Calculated properties

r2SCAN+rVV10 gives the CoSi2 (110)/Ca2GeO4 (010) interface (remark: this method failed a lab check: work of separation) a separation work of 1.10 J/m².
r2SCAN+rVV10 with HSE06 band edges predicts that the hexagonal BN (0001)/RbLaSe2 (10-14) interface, fit 2 has a VBO (BN − RbLaSe2) of -2.03 eV and a CBO (BN − RbLaSe2) of 0.617 eV.
r2SCAN+rVV10 with HSE06 band edges gives a film of Ti5Si4 (001) on BaHfN2 (001) (remark: this method failed a lab check: a barrier's change between two metals on one substrate) an electron injection barrier of 0.148 eV and a hole injection barrier of 1.99 eV.
r2SCAN+rVV10 gives Pmn21 Ag3PSe4(010) on P4/nmm LaOF(101) a separation work of 0.568 J/m², a d_min (film–substrate) of 2.30 Å and an interface dipole Δ of 0.964 eV.
r2SCAN+rVV10 gives the Ag2GeS3 (010)/BaZnO2 (10-10) interface a separation work of 1.17 J/m², a d_min (film–substrate) of 1.77 Å and an interface dipole Δ of 1.27 eV.
r2SCAN+rVV10 predicts that the ZrRu (111)/Zr2Ni (110) interface has a separation work of 5.02 J/m², a d_min (film–substrate) of 2.35 Å and a ΔΦ (ZrRu relative to Zr2Ni) of 0.511 eV.
r2SCAN+rVV10 predicts that the Cr3C (001)/Cu (111) interface, fit 2 has a separation work of 4.18 J/m², a d_min (film–substrate) of 2.35 Å and a ΔΦ (Cr3C relative to Cu) of -0.445 eV.
r2SCAN+rVV10 with HSE06 band edges predicts that the ThSe2 (001)/Nb2O5 (111) interface has a VBO (ThSe2 − Nb2O5) of 3.59 eV and a CBO (ThSe2 − Nb2O5) of 0.530 eV.
r2SCAN+rVV10 gives the tetragonal HfO2 (001)/K2PtCl6 (100) interface a separation work of 0.416 J/m², a d_min (film–substrate) of 2.68 Å and an interface dipole Δ of 0.974 eV.
r²SCAN predicts that the ordered Cd0.2Zn0.8S(210) surface (I-4, no. 82) has an E_surf of 0.5 J/m².
r2SCAN+rVV10 with HSE06 band edges predicts that P-6m2 GaSe(0001) on Fm-3m CaF2(111) has a VBO (GaSe − CaF2) of 3.92 eV and a CBO (GaSe − CaF2) of -3.79 eV.
r²SCAN predicts that Zr4YN4 (I4/m, no. 87) has a shear modulus of 127 GPa and a Young's modulus E of 313 GPa.
r2SCAN+rVV10 gives the HfTe2 (0001)/Ca4As2O (101) interface a d_min (film–substrate) of 3.01 Å and an interface dipole Δ of 1.74 eV.
r2SCAN+rVV10 gives P63/mmc Re(0001) on P-62m CaAgAs(10-10) (remark: this method failed a lab check: work of separation) a separation work of 2.71 J/m².
r2SCAN+rVV10 with HSE06 band edges gives the tetragonal HfO2 (001)/orthorhombic BaTiO3 (100) interface a VBO (HfO2 − BaTiO3) of -0.832 eV and a CBO (HfO2 − BaTiO3) of 1.96 eV.
r2SCAN+rVV10 predicts that the MoP (10-10)/hexagonal GaN (10-10) interface has a d_min (film–substrate) of 1.80 Å and an interface dipole Δ of 1.78 eV.
r2SCAN+rVV10 with HSE06 band edges predicts that the MgWO4 (110)/CaCrO4 (101) interface has a VBO (MgWO4 − CaCrO4) of 0.929 eV and a CBO (MgWO4 − CaCrO4) of 2.18 eV.
r2SCAN+rVV10 predicts that Fm-3m Cu(111) on Pm-3m NbRh3(111), fit 4 has a separation work of 3.90 J/m², a d_min (film–substrate) of 2.43 Å and a ΔΦ (Cu relative to NbRh3) of -0.312 eV.
r2SCAN+rVV10 gives the Ag (111)/MoSe2 (0001) interface a d_min (film–substrate) of 2.89 Å and an interface dipole Δ of 0.147 eV.
r2SCAN+rVV10 with HSE06 band edges gives a film of Al (100) on RbCaF3 (100) (remark: this method failed a lab check: a barrier's change between two metals on one substrate) an electron injection barrier of 2.75 eV and a hole injection barrier of 5.97 eV.
r²SCAN gives InLaO (P4/nmm, no. 129) a ρ of 6.25 g/cm³, an energy above the convex hull of competing phases of 29 meV per atom, an E_coh of 5.34 eV atom⁻¹ and a density of states at the Fermi energy of 0.48 per eV per atom.
r2SCAN+rVV10 with HSE06 band edges gives a film of WB (001) on SiC2N4 (100) (remark: this method failed a lab check: a barrier's change between two metals on one substrate) an electron injection barrier of 3.72 eV and a hole injection barrier of 1.84 eV.
r2SCAN+rVV10 with HSE06 band edges predicts that the SnWO4 (010)/IrF3 (01-12) interface has a VBO (SnWO4 − IrF3) of -0.343 eV and a CBO (SnWO4 − IrF3) of -1.80 eV.
r2SCAN+rVV10 gives P4/nmm TaMoN(001) on P2/c ScNbO4(010), fit 2 (remark: this method failed a lab check: work of separation) a separation work of 1.61 J/m².